r²SCAN+rVV10 run on rock salt AlN with P on 2.08% of the anion sites, Al48PN47 supercell, zero stress (remark: not checked against measurements) finished: a-axis lattice parameter = 4.061 Å
r2SCAN meta-GGA run on ZnS:Mg (33.3 cat%), layered hexagonal structure with the layers fixed flat, fully relaxed, single Zn32Mg16S48 SQS (remark: not checked against measurements) finished: a-axis lattice parameter = 4.061 Å, lattice constant c = 5.650 Å
r2SCAN meta-GGA run on B1-phase GaN with Be occupying 8.33% and Ti occupying 8.33% of cation sites, fully relaxed, single Ga40Be4Ti4N48 SQS (remark: not checked against measurements) finished: a-axis lattice parameter = 4.219 Å
DFT (PBEsol) run on B1-phase GaN with Li occupying 16.7% and Ta occupying 16.7% of cation sites, fully relaxed, single Ga32Li8Ta8N48 SQS (remark: not checked against measurements) finished: a-axis lattice parameter = 4.274 Å
DFT-LDA run on rock-salt MgO with 2 Y for Mg and 1 Mg vacancy in 16 formula units, lowest arrangement found, stress-free, space group C2, pseudocubic axes a ≤ b ≤ c (remark: not checked against measurements) finished: cell length a = 4.242 Å, unit-cell edge length b = 4.276 Å, lattice parameter c = 4.276 Å, V_cell/Z = 19.39 Å^3, largest deviation of α, β or γ from 90° = 0.5 deg
DFT-LDA run on superlattice of alternating rutile TiO2 and ZrO2 layers in the (100) orientation, 7 cation planes alternating with 1, zero external stress, symmetry P2/m, a, b, c directions of undistorted rutile (remark: not checked against measurements; the rutile cell can't hold a distortion that may lower it) finished: cell length a = 4.587 Å, unit-cell edge length b = 4.576 Å, lattice parameter c = 2.963 Å, V_cell/Z = 31.10 Å^3
r²SCAN+rVV10 run on planar-constrained hexagonal h-AlN with 16.7% of the cations replaced by Be and 16.7% by Ge, fully relaxed, single Al32Be8Ge8N48 SQS (remark: not checked against measurements) finished: a-axis lattice parameter = 3.215 Å, lattice constant c = 4.290 Å
r²SCAN+rVV10 run on (110) SrTiO3/SrSnO3 perovskite SL, layer thicknesses of 1 and 1 cation planes, no external stress, P21 phase, pseudocubic a ≤ b (remark: not checked against measurements) finished: cell length a = 3.962 Å, unit-cell edge length b = 3.966 Å, lattice parameter c = 3.997 Å, V_cell/Z = 62.82 Å^3, average bond angle at the anions bridging octahedra = 164.1 deg, largest deviation of α, β or γ from 90° = 0.2 deg
r2SCAN meta-GGA run on wurtzite GaN co-doped with Zn (37.5% of cation sites) and W (12.5% of cation sites), fully relaxed, single Ga24Zn18W6N48 SQS (remark: not checked against measurements) finished: a-axis lattice parameter = 3.255 Å, lattice constant c = 5.255 Å
DFT (PBEsol) run on planar-constrained hexagonal h-Al0.75Sc0.25N with 4.17% of the cations replaced by Zn and 4.17% by Si, fully relaxed, single Al32Sc12Si2Zn2N48 SQS (remark: not checked against measurements) finished: a-axis lattice parameter = 3.398 Å, lattice constant c = 4.251 Å
r²SCAN+rVV10 run on layered hexagonal (held flat) Al0.67Sc0.33N with Y on 16.7% of the cation sites, clamped to the wurtzite phase's (0001) plane at +2% biaxial strain, one quasi-random Al24Sc16Y8N48 cell (remark: not checked against measurements) finished: a-axis lattice parameter = 3.472 Å, lattice constant c = 4.554 Å
r²SCAN+rVV10 run on zinc blende ZnS with Cd on 41.7% of the cation sites, stress-free, one quasi-random Zn28Cd20S48 cell (remark: not checked against measurements) finished: a-axis lattice parameter = 5.564 Å
r2SCAN meta-GGA run on zinc blende Zn0.67Mg0.33O doped with Sc on 4.17% of cation sites, charge-compensated by cation vacancies on 2.08% of cation sites, fully relaxed, single Zn29Mg16Sc2O48 SQS (remark: not checked against measurements) finished: a-axis lattice parameter = 4.569 Å
r²SCAN+rVV10 run on B1-phase GaN with Zn occupying 37.5% and Mo occupying 12.5% of cation sites, fully relaxed, single Ga24Zn18Mo6N48 SQS (remark: not checked against measurements) finished: a-axis lattice parameter = 4.308 Å
DFT-LDA run on polar orthorhombic (Pca21) Hf0.5Zr0.5O2 with Tb on 6.25% of the cation sites and compensating vacancies on 1.56% of the O sites, stress-free, one quasi-random Hf15Zr15Tb2O63 cell (remark: not checked against measurements) finished: a-axis lattice parameter = 5.211 Å, cell parameter b = 5.014 Å, lattice constant c = 5.044 Å
DFT (PBEsol) run on h-BN-like Zn0.67Mg0.33O with 2.08% Si and 2.08% compensating vacancies on the cation sublattice, constrained to be planar, fully relaxed, single Zn30Mg16SiO48 SQS (remark: not checked against measurements) finished: a-axis lattice parameter = 3.448 Å, lattice constant c = 4.339 Å